solid Li2(C10H18N3)2 (C10H18N3 has SMILES CN(C)Cc1ccc(CN(C)C)[n-]1) (crystalline molecular solid, P21/c symmetry, primitive-cell Z = 4) was studied in rev-vdW-DF2, where its mean Li-N bond length equals 2.092 Å, its mean bridged Li-Li distance equals 2.574 Å, its shortest intermolecular C-H contact equals 2.76 Å, its shortest intermolecular H-H contact equals 2.21 Å, its shortest intermolecular C-C contact equals 3.46 Å and its shortest intermolecular C-Li contact equals 4.09 Å.